We ran r2SCAN+rVV10 with HSE06 band edges on the PtTe/1L GaS contact (remark: this method failed a lab check: a barrier's change between two contacts, against spectra) and found that its electron barrier height is 1.17 eV and its hole barrier height is 2.10 eV.
When a film of orthorhombic Cu2GeTe3(010) on cubic AlAs(100) is calculated with r2SCAN+rVV10 with HSE06 band edges (remark: this method failed a lab check: a barrier's change between two metals on one substrate), the electron barrier height is 0.941 eV and the hole barrier height is 1.04 eV.
We ran r2SCAN+rVV10 with HSE06 band edges on I41/amd MoB(001) on P212121 BaSiO3(001) (remark: this method failed a lab check: a barrier's change between two metals on one substrate) and found that its electron barrier height is 2.17 eV and its hole barrier height is 4.29 eV.
When amorphous Y1O1.29N0.14 on 4H-SiC is calculated with r2SCAN with hybrid band edges (remark: a learned potential made the glass; this method failed a lab check: barrier for electrons), the conduction-edge offset (Y1O1.29N0.14 relative to 4H-SiC) is -0.220 eV.